TaMoN (space group P4/nmm), (100)-oriented surface, 6.2 Å slab
functional: r²SCAN
remark: doubtful: it includes the strain energy of another functional's geometry
γ_surf: 3.32 J/m²

Rb3Bi (space group P63/mmc), (0001) surface, 17.4 Å film
functional: PBE
γ_surf: 0.15 J/m²

wurtzite CdS (space group P63mc), (11-20) surface, 8.2 Å film
functional: PET-OMat-S+D3(BJ) (machine-learned potential)
γ_surf: 0.51 J/m²

ordered Zr0.5Ti0.5O2 (space group Pmma), (100)-oriented surface, 7.8 Å slab
functional: r²SCAN
γ_surf: 0.85 J/m²